Computed values

Compound	Symmetry	Case	Method	Remark	Result
Zr(CH3NCH2) adsorbed on Al-terminated D023-ZrAl3(110)	-	-	rev-vdW-DF2	-	Bader net charge Q_ads -0.48 e; Δφ on adsorption at 1.47 nm² per adsorbate -0.59 eV; ω_max of the adsorbate (harmonic) 2987 cm⁻¹
OH-terminated anatase TiO2(001) (4.7 terminal OH nm⁻²)	-	Cl atom (bonded to Ti, and to Ti of the surface; accepting an H bond from O; one of 2 alike) of intact adsorbed TiCl4, surface coverage 0.78 nm⁻²	r²SCAN on r²SCAN+rVV10 geometries	the real surface's full reconstruction is left out; a bond of the surface opens	Bader effective charge of chlorine in the ground state -0.64 e; Bader charge of Cl with the core hole (hole charge included) 0.03 e; adsorbate Bader electron gain in the core-hole state (overstates charge transfer) 0.20; max–min spread in initial-state Cl 2p3/2 chemical shifts among like atoms 0.06 eV
the reaction Ru(C6H6)(chd)* + O* → Ru(chd)* + cyclo[CH(O)CHCHCHCHCH]* on Ru(10-15)	-	chd: 1,3-cyclohexadiene	harmonic transition-state theory on rev-vdW-DF2	this method missed its lab check on barriers; an adsorbate's ring lies on the surface, and has nearly left its metal; an earlier saddle may be higher	log10 of the forward rate constant in site⁻¹ s⁻¹ at 200 °C and unit coverages -11.4; log10 of the forward rate constant in site⁻¹ s⁻¹ at 300 °C and unit coverages -7.1; log10 of the forward rate constant in site⁻¹ s⁻¹ at 400 °C and unit coverages -4.1
second intermediate in the aqueous cleavage of the Si-As bond of SiH2(OH)-AsH2 (a cluster model of arsenic-doped silicon) by HF with H3O⁺	-	3 further explicit waters, etchant at 1 mol/L, its parts already together, associative path; at this point: adduct	ωB97M-V/SMD//B3LYP-D4	-	Si-As Wiberg bond order (bond to the leaving group) 0.77; IAO net charge q(Si) of the central atom 1.13 e; IAO charge q(As) of the leaving atom 0.45 e; Wiberg bond index of the newly formed Si–F bond 0.48
ZB InP	-	Sb in an interstitial position (Sb_i), in the lowest-energy configuration along its migration path	HSE	a rival form or path lies close; the same calculation in r2SCAN missed its lab check	diagonal component of the isotropic elastic dipole tensor, P_11 = P_22 = P_33 (charge state +3, E_F at VBM, positive for lattice expansion) 17.5 eV
gaseous SiCl4(NHMe2)	-	name: tetrachloro(dimethylamine)silicon	binary-encounter-Bethe (BEB) theory on G0W0 levels//ωB97X-D3(BJ)	this method missed its lab check	maximum of the total ionization cross section σ_ion(E) for electron collisions 25.2 Å²
ScAl7N8	Cm	Bi on Al's site, an ordered alloy, on the 2a site with 4 N neighbours at a mean 1.91 Å	HSE	-	nearest-neighbour Bi–N distance, charge state -1 2.28 angstrom; off-center displacement of Bi (charge state -1) 0.23 angstrom; nearest-neighbour Bi–N distance, charge state -2 2.32 angstrom; off-center displacement of Bi (charge state -2) 0.37 angstrom
Si-O bond breaking by H3PO4(aq) plus H3O⁺(aq) in SiO2 modeled as a Si(OSiH3)(OH)F-OSiH3 cluster	-	with 3 extra water molecules treated explicitly, 1 mol L⁻¹ preassembled etchant, via an associative pathway	r²SCAN-D4/SMD//B3LYP-D4	this method missed its lab check; in ωB97M-V/SMD it lies below a neighboring minimum, so is no barrier from that side	ΔG(separated reactants → Si-O cleavage TS3) at 25 °C 67.0 kJ/mol